The (011) surface of MnP-type IrSi (Pnma) was studied in DFT-r2SCAN, where its adsorption energy of whole H2O in r2SCAN equals -0.73 eV.
Within r2SCAN+rVV10, NbVPt4 (Pmmm) is found to have a volume of 15 Å³/atom.
the ordered Sc3In0.5Ga0.5 (11-20) surface (P-6m2) was studied in DFT-r2SCAN, where its surface energy equals 1.4 J/m2.
BaCaSmAgO5 (Pmc21) was studied in DFT-r2SCAN, where its density equals 6.54 g/cm³ and its energy above competing phases equals 14 meV/atom.